Calculated properties

- bare W(110) versus amorphous HfO2 with 6.7 OH per nm², initial uptake of MoO2Cl2 after the inhibitor (dimethylamino)trimethylsilane (100 Pa; a full layer wherever it stays), precursor at 10 Pa: transition-state theory on r2SCAN+rVV10 (no better than guessing on published processes) (remark: this method missed its lab check on sticking probabilities; first steps on ideal surfaces, not a film's selectivity; one patch of a glass that a learned potential made; this approach missed its lab check on selectivity; uptake on W(110) may be too high) log10 of the uptake rate on W(110) over that on HfO2 (250 °C) 2.0